Calculated properties

Formula  Space group  Case  Method  Remark  Result
Ca₆AuZn₅  C2/m  Mg at the Zn position (next to 8 Ca), sublattice concentration 1/15  GGA-PBEsol  -  lattice parameter along the a axis 5.130 angstrom; unit-cell parameter b 15.40 angstrom; c-axis lattice parameter 7.200 angstrom; mean dopant-site bond length (CN = 8) 3.230 angstrom; volume change per atom 1.223 %
(110)-oriented TaPt surface  P4/nmm  film 9.4 angstroms in thickness  HSE  doubtful: it includes the strain energy of another functional's geometry  surface formation energy 2.3 J/m²
MgYHgTl  F4̄3m  neutral Tl-on-Y antisite defect, 32 atoms per supercell, pure elements as reference  r2SCAN-L  doubtful: it includes the strain energy of another functional's geometry  formation enthalpy 1.8 eV
Li₂PbSnS₂Se₂  C2  P at the S position, sublattice concentration 1/8  GGA-PBEsol  -  total spin magnetic moment of the cell 1 μ_B; highest spin moment of any atom 0.335 μ_B